Within DFT (LDA), 1L-GeTe in the SnS-type phase (PE phase, fixed FE cell) (remark: not checked against measurements; the gap closes, so it's sensitive to the k-mesh) is found to have a total energy with respect to the polar structure of 11.94 meV per 4-atom cell.

an SnS-type monolayer of SnGeSSe (Ge and S above, Sn and Se below) (lowest form kept from a search in a 2×2 cell, on the polar form's lattice, space group P1) was studied in r2SCAN+rVV10 (remark: not checked against measurements; only roughly relaxed, and may have returned to the polar or another known form), where its total energy with respect to the polar structure equals 10.00 meV per 4-atom cell, its magnitude of ΔV across it equals 0.41 V and its thickness t between the top and bottom planes of atoms equals 3.26 angstrom.

Within DFT-r2SCAN, SnS-structured monolayer PbSnSeTe with Sn and Se uppermost and Pb and Te lowermost (with no polar displacement, on its own relaxed lattice) (remark: not checked against measurements) is found to have a total energy with respect to the polar structure of 101.60 meV per 4-atom cell.

SnS-structured monolayer SiGeSeTe with Si and Te uppermost and Ge and Se lowermost (with no polar displacement, on its own relaxed lattice) was studied in DFT-r2SCAN (remark: not checked against measurements; the gap closes away from the polar form, so it's sensitive to the k-mesh), where its total energy with respect to the polar structure equals 132.17 meV per 4-atom cell.

a monolayer of SnS-type SnSiSe2 whose upper sublayer holds Si and Se and whose lower sublayer holds Sn and Se (second-lowest form kept from a search in a 2×2 cell, on the polar form's lattice, space group P1) was studied in r2SCAN+rVV10 (remark: not checked against measurements; the gap closes away from the polar form, so it's sensitive to the k-mesh; only roughly relaxed, and may have returned to the polar or another known form), where its total energy with respect to the polar structure equals -50.00 meV per 4-atom cell.

1L-PbS in the SnS-type phase (with no polar displacement, on its own relaxed lattice) was studied in DFT-r2SCAN (remark: not checked against measurements; it has no polar well), where its total energy with respect to the polar structure equals 0.00 meV per 4-atom cell.

SnS-type Sn2SSe monolayer, SnS side up and SnSe side down (in a form that is relaxed from a start with the two planes slid opposite ways, and the metals close together between the chalcogens, on the polar form's lattice) was studied in DFT-PBEsol (remark: not checked against measurements), where its total energy with respect to the polar structure equals 309.37 meV per 4-atom cell.